DFT results

Compound; Space group; System; Functional; Calculated minimum direct band gap [eV]; measured
defect chalcopyrite CdIn2Te4; I-4; on the lattice of CdGa2Te4; DFT-r2SCAN; 1.286; unstrained CdIn2Te4 (I-4): smallest direct gap = 1.25 eV (293 K, unpolarized, optical absorption)